| Compound | Symmetry | Case | Functional | Work function Φ [eV] | experiment |
|---|---|---|---|---|---|
| T1-Mo5Si3 | - | (321) surface | DFT-PBEsol | 4.5 | - |
| Au5InSi | P4/mmm | (113) surface | DFT-r2SCAN | 4.8 | - |
| VCr2Si6 | C222 | (100) surface | DFT-r2SCAN | 4.3 | - |
| Hf2Ag | I4/mmm | (001) surface | DFT-r2SCAN | 4.2 | - |
| MgPt2Ga2 | Pmmn | (102) surface | DFT-r2SCAN | 4.2 | - |
| HfZnAl2 | P4/mmm | (111) surface | DFT-r2SCAN | 4.5 | - |
| Nd11Ir4In9 | Cmmm | (100) surface | DFT-r2SCAN | 2.8 | - |
| MnP-type PdSn | - | (101) surface | DFT-r2SCAN | 4.5 | - |
| InZr3N2 | P63/mmc | (10-10) surface | DFT-PBEsol | 3.5 | - |
| Ba2Pd | Pnma | (010) surface | DFT-r2SCAN | 2.3 | - |
| B20 FeGe | - | (201) surface | DFT-r2SCAN | 4.7 | - |
| Sr4In2N | I41/amd | (112) surface | DFT-r2SCAN | 2.2 | - |
| YUPd6 | P4/mmm | (112) surface | DFT-r2SCAN | 4.0 | - |
| TaNiB | Cmcm | (170) surface, no spin | DFT-r2SCAN | 4.7 | - |
| La5Sn4 | Pnma | (101) surface | DFT-r2SCAN | 3.5 | - |
| HfIrCu | Imma | (103) surface | DFT-r2SCAN | 4.3 | - |
| Ta3In | Fm-3m | (110) surface | DFT-r2SCAN | 4.5 | - |
| ScTi2N3 | Immm | (103) surface | DFT-r2SCAN | 2.5 | - |
| Heusler LiIrGa2 | - | (111) surface | DFT-r2SCAN | 3.6 | - |
| Ni2B | I4/mcm | (211) surface, spin polarization neglected | DFT-r2SCAN | 5.2 | - |
| LaPd3Pt2 | Cmmm | (010) surface | DFT-r2SCAN | 3.0 | - |
| Li2AgSn | F-43m | (110) surface | DFT-r2SCAN | 4.1 | - |
| Be | P63/mmc | (0001) surface | r²SCAN+rVV10 | 5.4 | work function = 5.1 eV (single crystal, (0001) face, photoelectric) |
| Y2Rh2In | P4/mbm | (310) surface | DFT-r2SCAN | 3.6 | - |
| Ca3Pd7B2 | R-3m | (0001) surface | DFT-r2SCAN | 2.7 | - |
| MnP-type PdGe | Pnma | (011) surface | DFT-PBEsol | 4.6 | - |
| La2Rh4In3 | Cmce | (130) surface | DFT-r2SCAN | 3.5 | - |
| ZrTiIr | Imma | (101) surface | DFT-r2SCAN | 3.0 | - |
| CsCl-type RhZn | - | (211) surface | DFT-r2SCAN | 4.6 | - |
| ScRuB2 | Pnma | (201) surface | DFT-r2SCAN | 3.9 | - |
| Zr4AlC2 | Cmcm | (023) surface | DFT-PBEsol | 3.6 | - |
| PrNiGe2 | Cmcm | (001) surface, spin polarization neglected | DFT-r2SCAN | 3.9 | - |